First-principles data

According to PBEsol ΔSCF on r2SCAN+rVV10 geometries, a surface Cu atom (bonded to 2 H and O, and to Si of the adsorbate; 0.3 Å below the adsorbate-free surface's top heavy atom) beside reacted SiH3(NiPr2) (split into C6H16NSi (on Cu and O) and H (on Cu)) on bare Cu₂O (111) substrate (coverage 0.81 per nm²) (remark: its lab check passed, but had no case like this; another termination may be more stable; the surface is metastable, as it has a lower form; includes a rearrangement of the slab; other products may be lower; less sure for a transition metal in a compound) has a Cu 2p3/2 binding energy shift relative to the substrate peak of 0.70 eV.